r2SCAN meta-GGA run on gallium zinc oxide (amorphous, 5 Ga per 1 Zn), O atom (neighbours Ga at 1.80 Å (which has 3 O), Ga at 1.91 Å (5 O), Ga at 1.95 Å (5 O); 3.27 Å from the defect) at an O vacancy holding one H (charge 0; as H on metal; the missing O was bonded to 2 Ga and 1 Zn; nearest metals Ga at 1.6 Å, Ga at 1.9 Å, Zn at 2.3 Å, Ga at 3.0 Å and Ga at 3.3 Å) (remark: not checked against measurements; a learned potential made the glass; this form is never the stable one in HSE06) finished: ¹⁷O isotropic hfcc = -43.3 MHz, smallest-magnitude principal value of the ¹⁷O hyperfine tensor = -32.7 MHz, intermediate-magnitude principal component of the oxygen-17 hyperfine interaction = -33.2 MHz, ¹⁷O hyperfine principal value (largest in magnitude) = -64.2 MHz
r2SCAN meta-GGA run on Ga2O3 with an amorphous structure, O atom (neighbours Ga at 1.87 Å (which has 5 O), Ga at 1.90 Å (5 O), Ga at 2.09 Å (4 O), Ga at 2.11 Å (5 O); 2.28 Å from the defect) at an O vacancy holding one H (charge 0; as H on metal; the missing O was bonded to 3 Ga; nearest metals Ga at 1.6 Å, Ga at 1.8 Å, Ga at 2.3 Å, Ga at 3.3 Å and Ga at 3.7 Å) (remark: not checked against measurements; a learned potential made the glass; this form is never the stable one in HSE06) finished: ¹⁷O isotropic hfcc = -120 MHz, smallest-magnitude principal value of the ¹⁷O hyperfine tensor = -108 MHz, intermediate-magnitude principal component of the oxygen-17 hyperfine interaction = -108 MHz, ¹⁷O hyperfine principal value (largest in magnitude) = -143 MHz